Calculated properties

Within DFT-r2SCAN, Cl on O's site next to Y on Zr's site in monoclinic ZrO2 [P21/c] (charge +4, at a 3-fold site of O, C1 symmetry) (remark: the structure may be metastable in r2SCAN; may depend on the cell's size and k-points) is found to have an interatomic distance d_Cl–O from the defect Cl, averaged over 2 adjacent O atoms of 1.855 Å and a net integrated spin magnetization of 0 μB.